Calculations on a 2D slab of Bi2SeTe2 with MS2 (remark: doubtful) yield an ionization potential of 6.0 eV.
Calculations on a 2D slab of lead monoselenide (two layers, parallel, Pb over a hollow) with DFT (LDA) (remark: doubtful: the gap is so narrow that the bands may be crossed or inverted) yield a calculated direct band gap of 0.519 eV.